| formula | symmetry | case | theory | remark | result | observed |
|---|---|---|---|---|---|---|
| SnMnFe2N | No. 123 | - | GGA-PBEsol | doubtful | ΔEf -0.20 eV per atom | - |
| PdCoCaGe2 | No. 119 | neutral Ge-on-Pd antisite defect, supercell size: 25 atoms, reference: pure elements | PET-OMat-S (machine-learned potential) | - | defect formation energy 1.59 eV | - |
| ordered In0.4Ga0.6Sb (100) surface | No. 119 | 6.7 Å thick film | r²SCAN | - | EA 4.49 eV | - |
| 1T-niobium ditelluride | No. 164 | - | HISS | - | theoretical band-gap energy 0.00 eV | NbTe2 (phase not stated): band gap 0 eV (metallic, no gap) |
| BaPd2Sb2 | - | (100) film, about 7 Å thick, with Ni for the outermost Pd | HSEsol | - | DOS near EF (about ±0.2 eV) 0.472 states/eV per atom | - |
| BiSnAuPd | No. 156 | - | PET-MAD-S 1.6 (machine-learned potential) | - | lowest Γ-point phonon frequency excluding acoustic modes (imaginary reported as negative) 53.11 1/cm | - |
| BiSbAs2 | Pm | Ge substituting for As (next to 2 Bi and 4 Sb), 1 in 16 | r²SCAN | - | unit-cell edge length a 4.519 Å; b-axis length 4.096 Å; cell length c 6.121 Å; doped-site bond distance d_avg, averaged over the 6 nearest neighbours 3.023 Å; change in average atomic volume 0.542 % | - |
| alpha-Sr3P2O8 | - | - | r²SCAN | - | ΔEf -3.21 eV per atom | formation enthalpy -987.3 kcal/mol (298 K) |
| Al2Ga3NP4 | No. 8 | - | GGA-PBEsol | - | polycrystalline longitudinal sound velocity 6.750 km/s; isotropic aggregate VS 3.833 km/s; θD from elastic constants 483.3 K | - |
| InZnSr4 (110) surface | No. 123 | 5.6 Å thick film | r²SCAN | - | DOS near EF (about ±0.2 eV) 0.876 states/eV per atom | - |
| AuNaC2 (110) surface | No. 123 | 10.5 Å thick film | HSE | - | average nearest-neighbor distance 1.794 Å; film thickness measured between the outermost atomic centers 8.179 Å; min. internuclear distance 1.234 Å | - |
| GaMnLa3S7 | No. 173 | neutral O interstitial, supercell size: 24 atoms, reference: pure elements | HSE | not the ground state; doubtful: it includes the strain energy of another functional's geometry | defect formation energy -0.70 eV | - |
| MnAuCs2Br6 (100) surface | No. 139 | 15.4 Å thick film | r²SCAN | - | net spin moment 0.40 Bohr magnetons per atom | - |
| Y3Ge2Si2 (001) surface | No. 12 | 13.4 Å thick film | r²SCAN | - | average nearest-neighbor distance 2.633 Å; film thickness measured between the outermost atomic centers 11.53 Å; min. internuclear distance 2.392 Å | - |
| SnMgCa2BaSiO8 | No. 143 | - | optPBE-vdW | - | volume 13.9 Å^3/atom | - |
| rutile CrO2 | P42/mnm | (100) surface, 11.0 Å film | r²SCAN | - | surface energy σ 1.32 J/m2 | - |